Computed values

wurtzite aluminum nitride (space group No. 186), Ca$_\text{Al}$–Sc$_\text{Al}$ pair, charge 0, spin 1/2, about C1 symmetry, nucleus: Al with 4 N at 1.85 to 1.90 Å, 1.9 Å from the atom with the most spin | HSE06 (remark: the isotropic part lacks core polarization) | isotropic ²⁷Al HFCC: -28.6 MHz | ²⁷Al dipolar hyperfine coupling b (A$_∥$ = a$_{iso}$ + 2b): 0.90 MHz
corundum (aluminum oxide), Hf$_\text{Al}$–Si$_\text{Al}$ pair, charge +1, spin 1/2, about C3 symmetry, nucleus: Al with 6 O at 1.80 to 2.10 Å, 2.94 Å from the atom with the most spin, mean of 3 alike | r2SCAN on HSE06 geometries (remark: this charge is never the stable one; the isotropic part lacks core polarization) | isotropic ²⁷Al HFCC: -2.98 MHz | ²⁷Al dipolar hyperfine coupling b (A$_∥$ = a$_{iso}$ + 2b): 0.58 MHz